Simulation summary

α-AlF3(11-20), reaction Al* + 3 F* + CO(g) → Al vacancy + AlF3(CO)(g) at a top Al atom (originally bonded to 5 F), 1.39 nm² cell / r2SCAN+rVV10 (remark: not checked against measurements) / overall reaction energy per atom removed 3.54 eV